DFT results

With r²SCAN, we obtain for RbBeVO4 (Pna21, orthorhombic) a conduction-band effective mass of 4.80 m_0. With r²SCAN, we obtain for La2NiCu3Si4 (P-4m2) a bulk modulus B of 118 GPa.